Crystal, Symmetry, Theory, Volume [Å³/atom]
KLiS, "P6_3/mmc, No. 194", DFT-PBE, 23.3